{"formula": "thermal ALD of molybdenum on Mo(110) with MoF5 as the precursor, followed by NH3 and then H2", "case": "doses: 10 Pa for 2 s then 100 Pa for 10 s then 100 Pa for 10 s, with 5 s purges", "xc": "a mean-field microkinetic model on r2SCAN+rVV10//rev-vdW-DF2 (worse than guessing on published processes)", "remark": "this model missed its lab check; unlimited, CVD-like growth from an endless supply of gas, with solid MoN favoured; the outcome rests on a by-product's vapour pressure, which is very unsure", "net GPC (Mo, 200 °C) [atoms/nm²]": 0.74}